{"compound": "Sc3Hf6Co8", "space_group": "I4/mmm", "method": "DFT-r2SCAN", "magnetic moment [μB per atom]": 0.4}
{"compound": "magnesium aluminium oxide spinel", "method": "DFT-PBEsol", "magnetic moment [μB per atom]": 0.0}
{"compound": "Al8CON6", "space_group": "#31", "method": "DFT-r2SCAN", "magnetic moment [μB per atom]": 0.0}
{"compound": "intermetallic Pd3Cu3Zn2Al4", "space_group": "#164", "method": "DFT-r2SCAN", "magnetic moment [μB per atom]": 0.0}
{"compound": "Ir4SnSb3", "space_group": "Pmmn", "method": "DFT-r2SCAN", "magnetic moment [μB per atom]": 0.0}
{"compound": "cobalt nickel silicide (CoNiSi2)", "space_group": "#31", "method": "DFT-r2SCAN", "remark": "the magnetic order is undecided", "magnetic moment [μB per atom]": 0.0}
{"compound": "Ni4Ga3Te", "space_group": "R3m", "method": "DFT-r2SCAN", "magnetic moment [μB per atom]": 0.0}
{"compound": "beryllium nickel oxide (BeNiO3)", "space_group": "#12", "method": "r2SCAN+rVV10", "magnetic moment [μB per atom]": 0.0}
{"compound": "RuB", "space_group": "Pmma", "method": "DFT-r2SCAN", "magnetic moment [μB per atom]": 0.0}
{"compound": "CsScTeSe", "space_group": "P63mc", "method": "r2SCAN+rVV10", "magnetic moment [μB per atom]": 0.0}
{"compound": "titanium thallium carbide (Ti2Tl2C)", "space_group": "#164", "method": "r2SCAN+rVV10", "magnetic moment [μB per atom]": 0.0}
{"compound": "WMoB8", "space_group": "P-6m2", "method": "DFT-r2SCAN", "magnetic moment [μB per atom]": 0.0}
{"compound": "AlTi15O32", "space_group": "Cmmm", "method": "DFT-r2SCAN", "magnetic moment [μB per atom]": 0.0}
{"compound": "intermetallic FePd2", "space_group": "#194", "method": "DFT-r2SCAN", "remark": "the magnetic order is undecided", "magnetic moment [μB per atom]": 1.3}
{"compound": "LiZn6Mo16TcO56", "space_group": "P1", "method": "DFT-r2SCAN", "magnetic moment [μB per atom]": 0.0}
{"compound": "CuIr24O52", "space_group": "C2/m", "method": "DFT-r2SCAN", "magnetic moment [μB per atom]": 0.0}
{"compound": "potassium strontium tin oxide (K2SrSnO4)", "space_group": "#82", "method": "DFT-HSE06", "magnetic moment [μB per atom]": 0.0}
{"compound": "tantalum niobium antimonide (TaNbSb)", "space_group": "#129", "method": "DFT-r2SCAN", "magnetic moment [μB per atom]": 0.0}
{"compound": "ruthenium silicide (Ru5Si3)", "space_group": "#55", "method": "DFT-r2SCAN", "magnetic moment [μB per atom]": 0.0}
{"compound": "SrCu10MnSb4S13", "space_group": "#42", "method": "DFT-HSE06", "magnetic moment [μB per atom]": 0.2}
{"compound": "L11 PtAg", "method": "DFT-PBEsol", "magnetic moment [μB per atom]": 0.0}
{"compound": "zirconium monosulfide (ZrS)", "space_group": "#129", "method": "DFT-r2SCAN", "magnetic moment [μB per atom]": 0.0}
{"compound": "cesium calcium magnesium chloride (Cs2CaMgCl6)", "space_group": "#225", "method": "r2SCAN+rVV10", "magnetic moment [μB per atom]": 0.0}
{"compound": "strontium manganese oxide (Sr3Mn2O8)", "space_group": "#166", "method": "r2SCAN+rVV10", "magnetic moment [μB per atom]": 0.0}